Computed values

| Crystal | Symmetry | System | Functional | Remark | Valence band maximum below the vacuum level [eV] | measured |
|---|---|---|---|---|---|---|
| zinc-blende mercury(II) telluride(110) slab | - | d$_{slab}$ = 6.9 Å | GGA-PBE | - | 4.84 | HgTe (F-43m): ionisation energy 5.5 eV (photoelectric threshold) |
| Mo2S3Se | Cm | sheet, 2 layers | GGA-PBE | doubtful | 5.77 | - |
| 1T-stannic sulfide | - | ultrathin sheet, 3L | r²SCAN+D3(BJ) | - | 7.07 | SnS2 (P-3m1): ionisation energy 6.44 eV (single crystal, 300 K, slight surface contamination, possible band bending, XPS) |
| GeSi4C | P3m1 | (11-20) surface, 3.6 Å film | GGA-PBEsol | - | 4.98 | - |
| Bi$_{2}$Te$_{2}$S | R3m | ultrathin sheet, 2L | r²SCAN | doubtful | 4.80 | - |
| In$_{4}$GaAs$_{2}$Bi$_{3}$(100) slab | I-4m2 | d$_{slab}$ = 4.6 Å | r²SCAN | - | 4.38 | - |
| BiCaS$_{2}$F | P4/nmm | ultrathin sheet, 2L | DFT-LDA | - | 5.20 | - |
| Hg$_{5}$S$_{3}$Te$_{2}$(11-20) slab | R3m | d$_{slab}$ = 8.8 Å | GGA-PBE | - | 5.31 | - |
| strontianite (strontium carbonate) | Pnma | (001) slab, d$_{slab}$ = 4.3 Å | PBE+D3 | - | 4.57 | - |
| potassium sulfhydrate(010) slab | P2$_{1}$/m | d$_{slab}$ = 7.3 Å | GGA-PBEsol | - | 4.81 | - |
| AgAlO2 | Pna21 | (010) surface, 6.9 Å film | RPBE | - | 5.69 | - |
| hafnium(IV) oxide | - | (001)-oriented slab, roughly 13 Å in thickness, outermost O sites occupied by Se | HSE06@PBE | - | 6.80 | - |
| CuPt-ordered Ga$_{2}$PAs(11-20) slab | - | d$_{slab}$ = 5.8 Å | GGA-PBEsol | - | 5.19 | - |
| P-aurous bromide | - | ultrathin sheet, 1-layer | PBE+D3 | - | 5.06 | - |
| Si2CGe | P3m1 | (11-20) surface, 6.8 Å film | GGA-PBEsol | - | 4.48 | - |
| SnCs$_{2}$Br$_{2}$I$_{4}$(110) slab | Imm2 | d$_{slab}$ = 13.7 Å | RPBE | - | 5.74 | - |
| β-trisilicon tetranitride(0001) slab | - | d$_{slab}$ = 4.4 Å | r²SCAN | - | 6.03 | - |
| Al$_{2}$GaAs$_{3}$(100) slab | Imm2 | d$_{slab}$ = 8.1 Å | DFT-LDA | - | 5.33 | - |
| Sc2CO | P-6m2 | (11-20) surface, 7.5 Å film | GGA-PBE | - | 2.80 | - |
| RuAsN | Pmn21 | (100) surface, 5.7 Å film | GGA-PBEsol | - | 4.76 | - |
| CdBe$_{3}$S$_{3}$Se(11-20) slab | R3m | d$_{slab}$ = 7.2 Å | GGA-PBEsol | - | 5.70 | - |
| NaGeI$_{3}$ | P2$_{1}$/m | ultrathin sheet, 2L | PBE+D3(BJ) | - | 5.94 | - |
| Li$_{2}$CsCl$_{3}$(110) slab | Cmcm | d$_{slab}$ = 7.3 Å | MS2 | - | 7.16 | - |
| B2O3 | R-3c | sheet, 3 layers | r²SCAN | - | 7.56 | - |
| α-cristobalite silicon(IV) oxide(001) slab | - | d$_{slab}$ = 8.8 Å | PW91 | - | 7.90 | SiO2 (amorphous): ionisation energy 9.4 eV |
| Ga$_{5}$InSe$_{4}$S$_{2}$ | - | ultrathin sheet | GGA-PBEsol | doubtful | 5.95 | - |
| cadmium monosulfide | - | (110)-oriented slab, roughly 10 Å in thickness, outermost S sites occupied by Te | LAK | - | 5.06 | - |
| copper tungsten sulfide | P-42m | ultrathin sheet, 4L | r²SCAN+D3(BJ) | - | 5.87 | - |
| In3GaSe4 | - | sheet | r²SCAN+D4 | doubtful | 6.30 | - |
| wurtzite SnC | P63mc | (10-10) surface, 12.3 Å film, hydrogen-capped | GGA-PBEsol | - | 4.44 | - |
| YScN2 | P4/mmm | (110) surface, 7.0 Å film | HSE | - | 3.66 | - |
| ZrHf$_{2}$S$_{2}$Se$_{4}$ | Cm | ultrathin sheet, 1-layer | r²SCAN+rVV10 | doubtful | 5.94 | - |